DFT results

r2SCAN+rVV10 run on Sc2SnTe (I41/amd, no. 141) finished: intensity reflection coefficient at 450 nm = 43 %, intensity reflection coefficient at 550 nm = 44 %, intensity reflection coefficient at 633 nm = 44 %, intensity reflection coefficient at 650 nm = 44 %
r2SCAN run on Ca2CuGa3Ge4 (P-4m2) finished: intensity reflection coefficient at 450 nm = 56 %, intensity reflection coefficient at 550 nm = 57 %, intensity reflection coefficient at 633 nm = 56 %, intensity reflection coefficient at 650 nm = 57 %